## Al replacing Ga, plus added H, near the interface of an amorphous HfO2 layer on amorphous InGa3Zn2O8, 1.1 Å into the a-InGa3Zn2O8 from interface 1
HISS results
remark: one site in one model; not checked against measurements
ΔE_pass relative to H2 molecules, EF at mid-gap of a-InGa3Zn2O8 (negative = exothermic): -2.30 eV

## O vacancy with added 2 H near the interface of amorphous SiO2 on amorphous InGaZnO4 (model 2), 3.2 Å into the a-InGaZnO4 from interface 1
HSE06 results
remark: one site in one model; a nearby site is lower; a lower state of another sort isn't counted; a lower structure may be missing; the passivant doesn't stay bonded at the defect; the defect moves or rebonds away from this site; an unsure charge correction; its depth differs with its charge; not checked against measurements
ΔE_pass relative to H2 molecules, EF at mid-gap of a-InGaZnO4 (negative = exothermic): -4.52 eV

## Si dangling bond (backed by three Si) with added H near the interface of nitrided SiO2 on Si(001), at a depth of 1.4 Å in the Si from interface 1
r²SCAN results
remark: one site in one model; a lower structure may be missing; the same calculation in HSE06 missed its lab check
E(products) − E(reactants) for passivation by atom exchange with molecular H2, with εF at silicon midgap: -1.14 eV